Calculated properties

compound & space group & functional & result \\
\hline
tetragonal CaYAg$_2$ & P4/mmm, #123 & r2SCAN meta-GGA & ħω_p (intraband, unscreened) 5.55 eV; lowest plasmon frequency 10.48 eV; −ε$_1$/ε$_2$ at 633 nm 0.53; total solar absorptance of an opaque surface 35 %; T$_{vis}$ of a 10 nm film 52 %; hyperbolic spectral bandwidth Δ(ħω) 0.00 eV \\
FeAuAl2 & P4/mmm & r2SCAN meta-GGA & heat of formation -0.3 eV per atom \\
Rb2TiO3 & Cmcm & r2SCAN meta-GGA & ⟨q$_{Bader}$⟩(Rb) 0.84 e; ⟨q$_{Bader}$⟩(Ti) 2.21 e; ⟨q$_{Bader}$⟩(O) -1.30 e \\
LaIrSi & P4/nmm & r2SCAN meta-GGA & average Bader volume of La 26.8 Å3; average Bader volume of Ir 20.6 Å3; average Bader volume of Si 18.9 Å3 \\